Q: What does RPBE give for F diffusion in the fcc Cu matrix, away from grain boundaries (remark: the same calculation in r2SCAN missed its lab check)?
A: The E_m of the substitutional F–Cu vacancy pair is 0.91 eV and the ΔE_m, F interstitial is 0.16 eV.